Simulation summary

crystal; theory; reaction barrier measured from the adsorbed reactant [eV]
CH3CH2C(C)(O)CHCC* dissociation into CH3CH2C(C)O* and CHCC* on Ru(10-15); RPBE//rev-vdW-DF2; 0.88